Simulation summary

Within r2SCAN+rVV10 on r2SCAN geometries, one impact of a neutral 25 eV Xe atom on clean (100) surface of silicon with buckled dimers in a p(2×2) arrangement (normally incident on a substrate at 0 K, aimed 0.1 Å off the outermost silicon atom, along a line 0.10 Å from top-layer silicon and 1.82 Å from silicon 1.4 Å beneath the top, when the projectile experiences its largest force) (remark: not checked against measurements; one trajectory, not a mean) is found to have a potential energy (relative to the slab at rest and the projectile far away) of 4.02 eV.
One impact of a neutral 50 eV Ar atom on Mo(110) surface with θ_O = 0.5 ML in threefold hollow sites and (2×1) order (incident at 30° from the normal, on a line that passes 0.18 Å from Mo at the top and 1.82 Å from O 1.1 Å above the top, slab at 0 K, at the moment of the greatest force on the projectile) was studied in r2SCAN+rVV10 on r2SCAN geometries (remark: not checked against measurements; one trajectory, not a mean), where its potential energy (relative to the slab at rest and the projectile far away) equals 36.00 eV.